| Formula | Case | Functional | Remark | Result |
|---|---|---|---|---|
| SiH₃CH₃_ad → SiH₂CH₃_ad + H_ad on δ-Ni₂Si (100) (Ni-terminated, axes b < a < c) | - | rev-vdW-DF2 | it probably has a faster way to split | stretched Si-H bond length in the TS geometry (bond breaking) 2.19 Å; modulus of the imaginary harmonic frequency of the transition structure on a rigid slab 482 cm^-1; net atomic Bader charges summed over the adsorbate in the transition state 0.08 e; E_ZPE(TS) − E_ZPE(IS) -0.05 eV |
| Si₂H₆* + Cl* → SiH₃SiH₂* + HCl* on Si-terminated NbSi₂(10-12) | - | rev-vdW-DF2 | - | stretched Si-H bond length in the TS geometry (bond breaking) 2.29 Å; d(H–Cl) at the transition state for the incipient bond 1.61 Å; modulus of the imaginary harmonic frequency of the transition structure on a rigid slab 823 cm^-1; net atomic Bader charges summed over the adsorbate in the transition state -0.57 e; E_ZPE(TS) − E_ZPE(IS) -0.09 eV |
| the reaction SiH4* → SiH3* + H* on Cu(111) | - | rev-vdW-DF2 | - | stretched Si-H bond length in the TS geometry (bond breaking) 1.95 Å; modulus of the imaginary harmonic frequency of the transition structure on a rigid slab 544 cm^-1; net atomic Bader charges summed over the adsorbate in the transition state -0.08 e; E_ZPE(TS) − E_ZPE(IS) -0.06 eV |
| reaction SiH4* → SiH3* + H* on Ni/Si-terminated NiSi(111) precovered with 1.9 acac per nm² | 1.54 nm² cell, acac: acetylacetonate | rev-vdW-DF2 | - | stretched Si-H bond length in the TS geometry (bond breaking) 1.64 Å; modulus of the imaginary harmonic frequency of the transition structure on a rigid slab 274 cm^-1; net atomic Bader charges summed over the adsorbate in the transition state -0.16 e; E_ZPE(TS) − E_ZPE(IS) -0.06 eV |
| SiHF₃_ads → SiF₃_ads + H_ads on silicon-terminated tetragonal MoSi₂(112) | - | rev-vdW-DF2 | - | stretched Si-H bond length in the TS geometry (bond breaking) 1.63 Å; modulus of the imaginary harmonic frequency of the transition structure on a rigid slab 134 cm^-1; net atomic Bader charges summed over the adsorbate in the transition state -0.36 e; E_ZPE(TS) − E_ZPE(IS) -0.08 eV |
| decomposition of adsorbed Si₂H₆ to adsorbed SiH₃SiH₂ and adsorbed H on silicon-terminated HfSi(210) (indexed with b < c < a) | - | rev-vdW-DF2 | - | stretched Si-H bond length in the TS geometry (bond breaking) 2.06 Å; modulus of the imaginary harmonic frequency of the transition structure on a rigid slab 639 cm^-1; net atomic Bader charges summed over the adsorbate in the transition state -0.86 e; E_ZPE(TS) − E_ZPE(IS) -0.08 eV |
| reaction SiH* → H* + Si* on Si-terminated ZrSi2(021) (axes c < a < b) | - | rev-vdW-DF2 | - | stretched Si-H bond length in the TS geometry (bond breaking) 2.09 Å; modulus of the imaginary harmonic frequency of the transition structure on a rigid slab 738 cm^-1; net atomic Bader charges summed over the adsorbate in the transition state -0.29 e; E_ZPE(TS) − E_ZPE(IS) -0.08 eV |
| the reaction SiHN(C(CH3)(NCH(CH3)2))(CH(CH3)2)* → SiN(C(CH3)(NCH(CH3)2))(CH(CH3)2)* + H* on Si-terminated NiSi2(111) | - | rev-vdW-DF2 | - | stretched Si-H bond length in the TS geometry (bond breaking) 1.95 Å; modulus of the imaginary harmonic frequency of the transition structure on a rigid slab 739 cm^-1; net atomic Bader charges summed over the adsorbate in the transition state -0.39 e; E_ZPE(TS) − E_ZPE(IS) -0.08 eV |
| SiHI₂* ⟶ SiI₂* + H* at the Si-terminated (011) facet of IrSi (lattice constants b < a < c) | - | rev-vdW-DF2 | - | stretched Si-H bond length in the TS geometry (bond breaking) 3.14 Å; modulus of the imaginary harmonic frequency of the transition structure on a rigid slab 756 cm^-1; net atomic Bader charges summed over the adsorbate in the transition state 0.10 e; E_ZPE(TS) − E_ZPE(IS) -0.03 eV |
| elementary step SiHCH₃* + * → SiCH₃* + H* on Co(0001) | - | rev-vdW-DF2 | - | stretched Si-H bond length in the TS geometry (bond breaking) 1.97 Å; modulus of the imaginary harmonic frequency of the transition structure on a rigid slab 207 cm^-1; net atomic Bader charges summed over the adsorbate in the transition state 0.35 e; E_ZPE(TS) − E_ZPE(IS) -0.02 eV |
| SiH(ads) → H(ads) + Si(ads) on Mo(110) at 10.7 nm⁻² O precoverage | 1.12 nm² cell | rev-vdW-DF2 | the layer has a lower arrangement that the search missed; the barrier may be far too high, as the path may not begin at the reactant's lowest pose; the layer rearranges into a higher form than its reference, and a lower one may exist; the saddle is mainly another motion than the bond's breaking | stretched Si-H bond length in the TS geometry (bond breaking) 1.73 Å; modulus of the imaginary harmonic frequency of the transition structure on a rigid slab 213 cm^-1; net atomic Bader charges summed over the adsorbate in the transition state -0.26 e; E_ZPE(TS) − E_ZPE(IS) -0.06 eV |
| SiHBr* → SiBr* + H* on C49 TiSi₂(021) (Si-terminated, a < c < b setting) | - | rev-vdW-DF2 | - | stretched Si-H bond length in the TS geometry (bond breaking) 2.16 Å; modulus of the imaginary harmonic frequency of the transition structure on a rigid slab 660 cm^-1; net atomic Bader charges summed over the adsorbate in the transition state -0.54 e; E_ZPE(TS) − E_ZPE(IS) -0.08 eV |
| dissociation of adsorbed SiHBr₂ into SiBr₂* and H* on Si-terminated TaSi₂(10-12) | - | rev-vdW-DF2 | - | stretched Si-H bond length in the TS geometry (bond breaking) 2.13 Å; modulus of the imaginary harmonic frequency of the transition structure on a rigid slab 395 cm^-1; net atomic Bader charges summed over the adsorbate in the transition state -0.58 e; E_ZPE(TS) − E_ZPE(IS) -0.08 eV |
| the reaction SiH3OC(CH3)(CHC(CH3)(O))* → SiH2OC(CH3)(CHC(CH3)(O))* + H* on Si-terminated CoSi2(111) | - | rev-vdW-DF2 | the saddle is mainly another motion than the bond's breaking | stretched Si-H bond length in the TS geometry (bond breaking) 1.53 Å; modulus of the imaginary harmonic frequency of the transition structure on a rigid slab 162 cm^-1; net atomic Bader charges summed over the adsorbate in the transition state -1.27 e; E_ZPE(TS) − E_ZPE(IS) -0.02 eV |
| elementary step SiH(CH₃)₂* + * → Si(CH₃)₂* + H* on Ru(0001) | - | rev-vdW-DF2 | - | stretched Si-H bond length in the TS geometry (bond breaking) 2.33 Å; modulus of the imaginary harmonic frequency of the transition structure on a rigid slab 355 cm^-1; net atomic Bader charges summed over the adsorbate in the transition state 0.28 e |
| dissociation of adsorbed SiHI into SiI* and H* on Si-terminated Mo₃Si(110) | - | rev-vdW-DF2 | - | stretched Si-H bond length in the TS geometry (bond breaking) 2.36 Å; modulus of the imaginary harmonic frequency of the transition structure on a rigid slab 464 cm^-1; net atomic Bader charges summed over the adsorbate in the transition state -0.37 e; E_ZPE(TS) − E_ZPE(IS) -0.05 eV |
| decomposition SiHCl₂* → SiCl₂* + H* over MnP-structured RhSi (011), Si termination, axes b < a < c | - | rev-vdW-DF2 | - | stretched Si-H bond length in the TS geometry (bond breaking) 2.40 Å; modulus of the imaginary harmonic frequency of the transition structure on a rigid slab 375 cm^-1; net atomic Bader charges summed over the adsorbate in the transition state 0.20 e; E_ZPE(TS) − E_ZPE(IS) -0.07 eV |
| SiHF₃* ⟶ SiF₃* + H* at the Si-terminated (011) facet of PtSi (lattice constants b < a < c) | - | rev-vdW-DF2 | - | stretched Si-H bond length in the TS geometry (bond breaking) 1.65 Å; modulus of the imaginary harmonic frequency of the transition structure on a rigid slab 152 cm^-1; net atomic Bader charges summed over the adsorbate in the transition state -0.29 e; E_ZPE(TS) − E_ZPE(IS) -0.09 eV |
| dissociation of adsorbed SiH₃Cl into adsorbed SiH₂Cl and H on the Co/Si-terminated CoSi(100) surface | - | rev-vdW-DF2 | it probably has a faster way to split | stretched Si-H bond length in the TS geometry (bond breaking) 2.68 Å; modulus of the imaginary harmonic frequency of the transition structure on a rigid slab 373 cm^-1; net atomic Bader charges summed over the adsorbate in the transition state -0.32 e; E_ZPE(TS) − E_ZPE(IS) -0.08 eV |
| the reaction SiHF2* → SiF2* + H* on Ir(211) | - | rev-vdW-DF2 | the saddle is mainly another motion than the bond's breaking | stretched Si-H bond length in the TS geometry (bond breaking) 1.50 Å; modulus of the imaginary harmonic frequency of the transition structure on a rigid slab 36 cm^-1; net atomic Bader charges summed over the adsorbate in the transition state 0.38 e; E_ZPE(TS) − E_ZPE(IS) -0.01 eV |
| decomposition of adsorbed SiH₃ to adsorbed SiH₂ and adsorbed H on silicon-terminated TiSi(210) (indexed with b < c < a) | - | rev-vdW-DF2 | - | stretched Si-H bond length in the TS geometry (bond breaking) 1.98 Å; modulus of the imaginary harmonic frequency of the transition structure on a rigid slab 575 cm^-1; net atomic Bader charges summed over the adsorbate in the transition state -0.64 e; E_ZPE(TS) − E_ZPE(IS) -0.08 eV |